r²SCAN+rVV10 predicts that SnRbCsTeS$_{2}$ (No. 12) (absolute temperature 300 K) has a frequency below which heat is carried in 100 nm grains (50%) of 25 cm-1 and a frequency below which heat is carried in 100 nm grains (90%) of 79 cm-1.

r²SCAN+rVV10 gives CaSr$_{2}$P$_{4}$ (No. 43) (absolute temperature 600 K) a frequency below which heat is carried in 100 nm grains (50%) of 48 cm-1 and a frequency below which heat is carried in 100 nm grains (90%) of 114 cm-1.